First-principles data

formula; symmetry; case; theory; remark; result
BaCaSi; Pnma; CB electrons; r2SCAN with spin–orbit coupling; The undoped crystal's own electrons and holes change the coefficient by 10 μV/K or more up to 10¹⁸ per cm³ at 600 K and up to 10¹⁹ at 900 K, and the second set's often at heavier doping and lower temperature too. Those values hang on the gap, and on giving electrons and holes the same relaxation time. r2SCAN usually makes a gap too narrow. HSE06 gives these bands a gap of 0.68 eV; highest power factor normalised by the relaxation time at 300 K with a Seebeck coefficient of magnitude no less than 100 microvolts per K 2.5 ×10¹⁰ W/(m K² s)
Sr2MnHfSe5; Cmc21; -; r2SCAN; -; minimum magnon velocity v_min 0.26 km/s
ordered ZnSe0.2S0.8; P3m1; holes in the valence band; HSE06 with spin–orbit coupling; -; "maximum power factor divided by relaxation time at 300 K 2.0 ×10¹⁰ W/(m K² s); maximum power factor divided by relaxation time at 600 K 7.1 ×10¹⁰ W/(m K² s); maximum power factor divided by relaxation time at 900 K 13 ×10¹⁰ W/(m K² s)"
Ba3CoSn2O9; P-3m1; -; r2SCAN with spin–orbit coupling; -; m_orb(Co) for M ∥ [0.50 1 −0.63] 0.058 μB